Computed values

Calculations on Ge6Ir7Sc4 (space group Im-3m) with r2SCAN-L yield an electronic DOS in a window of about ±0.4 eV centered on the Fermi energy of 0.394 states/eV per atom. Calculations on the Pd(Al) defect (6-fold site) in delta-Al3Ni2 (space group P-3m1) (substituted fraction x = 1/18) with r2SCAN+rVV10 yield an electronic DOS in a window of about ±0.4 eV centered on the Fermi energy of 0.355 states/eV per atom. Calculations on AlCo6Fe4Ga (space group C2/m) with MACE-MPA-0 (machine-learned potential) yield a bulk modulus B0 of 194 GPa. Calculations on AlCsTe2 (space group C2/c) with LDA yield a me* of 0.69 m_0. With ωB97X, we obtain for Se substituting for O in BaSr2GaO4F (space group I4/mcm) (1 in 16) a computed largest energy gap near the Fermi level of 9.701 eV and a computed gap between the highest occupied and lowest unoccupied levels of 9.701 eV. Calculations on Ag8TiZr (space group C2/m) with r2SCAN+D3(BJ) yield an atomic volume of 17 A^3/atom. With LDA, we obtain for the (110) surface of RuIr (space group I41/amd) (9.4 Å film) a computed VBM–CBM gap of 0.0 eV. With PBEsol, we obtain for Pt2Rh (space group I41/amd) an electronic DOS in a window of about ±0.4 eV centered on the Fermi energy of 1.586 states/eV per atom. Calculations on Nb substituting for Mo in MoIr3 (space group P63/mmc) (25% Nb) with PBEsol yield an electronic DOS in a window of about ±0.4 eV centered on the Fermi energy of 0.555 states/eV per atom. Calculations on the (10-10) CdO3Sr2 surface (space group P-3m1) (6.1 Å slab) with HSE06 (remark: doubtful: the cells may differ in a second way, such as a distortion that only some of them made, so their differences needn't come from the stated change) yield a CBM depth below vacuum of 2.4 eV. With r2SCAN+D3(BJ), we obtain for the (11-20) Cl2FrK surface (space group R-3m) (4.7 Å slab) a computed lowest direct band-gap energy E_dir of 5.162 eV. With LDA, we obtain for the neutral V(O) defect (next to 1 Sn and 3 Zn) in GeO8SnZn4 (space group C2/m) (28 atoms per supercell, pure elements as reference) (remark: doubtful: it includes the strain energy of another functional's geometry) an energy of formation of 4.1 eV.